Computed values

| compound | symmetry | functional | density [g/cm³] | mean distance to the nearest neighbour [Å] | lattice constant a [Å] | lattice constant c [Å] | mean distance from the Ga site to its first shell of neighbours [Å] | lab value |
|---|---|---|---|---|---|---|---|---|
| Ga3Ni2 | P-3m1, no. 164 | PBEsol | 8.034 | 2.416 | 4.010 | 4.848 | 2.605 | a = 4.05, c = 4.89 Å (D5_13) |